First-principles data

Within r2SCAN+U with independent particles and HSE06's gap, at 589 nm, FeScF$_{6}$ (R$\bar{3}$, No. 148) (gap: HSE06, wavelength: 589, thickness: 500) is found to have a n at 589 nm (for ħω < direct E$_{g}$) of 1.52 and a double refraction at 589 nm (if that is longer than the direct-gap wavelength) of 0.005. Within r2SCAN+rVV10 with independent particles and HSE06's gap, at 589 nm, LuAlSe3 (Pnma) (gap: HSE06, wavelength: 589, thickness: 500) is found to have a n at 589 nm (for ħω < direct E$_{g}$) of 2.48 and a double refraction at 589 nm (if that is longer than the direct-gap wavelength) of 0.094. Within r2SCAN with independent particles and G0W0's gap, at 589 nm, Cs2NaInH6 (Fm-3m) (gap: G0W0, wavelength: 589, thickness: 500) is found to have a n at 589 nm (for ħω < direct E$_{g}$) of 1.86 and a double refraction at 589 nm (if that is longer than the direct-gap wavelength) of 0.000. cristobalite-type BPO$_{4}$ (I$\bar{4}$, No. 82) (gap: HSE06, wavelength: 589, thickness: 500) was studied in r2SCAN with independent particles and HSE06's gap, at 589 nm, where its n at 589 nm (for ħω < direct E$_{g}$) equals 1.58 and its double refraction at 589 nm (if that is longer than the direct-gap wavelength) equals 0.013. MnUF$_{6}$ (Fm$\bar{3}$m, No. 225) (gap: HSE06, wavelength: 589, thickness: 500) was studied in r2SCAN+U with independent particles and HSE06's gap, at 589 nm, where its n at 589 nm (for ħω < direct E$_{g}$) equals 1.45 and its double refraction at 589 nm (if that is longer than the direct-gap wavelength) equals 0.003. AlSeCl (Pnnm, No. 58) (gap: G0W0, wavelength: 589, thickness: 500) was studied in r2SCAN+rVV10 with independent particles and G0W0's gap, at 589 nm, where its n at 589 nm (for ħω < direct E$_{g}$) equals 1.96 and its double refraction at 589 nm (if that is longer than the direct-gap wavelength) equals 0.089. scheelite SrWO$_{4}$ (gap: HSE06, wavelength: 589, thickness: 500) was studied in r2SCAN with independent particles and HSE06's gap, at 589 nm, where its n at 589 nm (for ħω < direct E$_{g}$) equals 1.94 and its double refraction at 589 nm (if that is longer than the direct-gap wavelength) equals 0.033. Cs$_{2}$LiIr(CN)$_{6}$ (Fm$\bar{3}$m, No. 225) (gap: HSE06, wavelength: 589, thickness: 500) was studied in r2SCAN+rVV10 with independent particles and HSE06's gap, at 589 nm, where its n at 589 nm (for ħω < direct E$_{g}$) equals 1.73 and its double refraction at 589 nm (if that is longer than the direct-gap wavelength) equals 0.000. Fe3VO6 (R3) (gap: HSE06, wavelength: 589, thickness: 500) was studied in r2SCAN+U with independent particles and HSE06's gap, at 589 nm, where its n at 589 nm (for ħω < direct E$_{g}$) equals 2.97 and its double refraction at 589 nm (if that is longer than the direct-gap wavelength) equals 0.106. Within r2SCAN+rVV10 with independent particles and HSE06's gap, at 589 nm, KAg$_{2}$BS$_{3}$ (P2/c, No. 13) (gap: HSE06, wavelength: 589, thickness: 500) is found to have a n at 589 nm (for ħω < direct E$_{g}$) of 2.45 and a double refraction at 589 nm (if that is longer than the direct-gap wavelength) of 0.203.